Simulation summary

r2SCAN ΔSCF predicts that a Zn atom (with a share of the trapped electrons; neighbours O at 1.92, 1.96 and 2.31 Å; nearest metal Ga at 2.60 Å; 1.61 Å from the defect) at an O vacancy (charge 0; the missing O was bonded to 1 Ga and 2 Zn; nearest metals Ga at 1.6 Å, Zn at 1.6 Å, Zn at 1.7 Å, Zn at 3.2 Å and Ga at 3.3 Å) in amorphous gallium zinc oxide with an atomic Ga:Zn ratio of 1:5 (remark: not checked against measurements; a learned potential made the glass) has a core-level Zn 2p binding-energy shift (relative to its element's mean in the defect-free film) of 0.40 eV.
r2SCAN+rVV10 gives Ni adatom on free-standing O-doped 1H-MoS₂ monolayer (one upper-face S replaced by O) (at the site where it settles coming from above) a Bader charge of Ni of 0.50 e, a Hirshfeld moment of Ni of 0.00 μB, a net spin moment of 0 μB, a shortest Ni-O distance of 2.03 Å, a shortest Ni-S distance of 2.09 Å and a shortest Ni-Mo distance of 2.42 Å.